Simulation summary

We ran r²SCAN on the (100) surface of CdHgS2 (Pmn21) (12.7 Å film) and found that its electron affinity is 4.51 eV.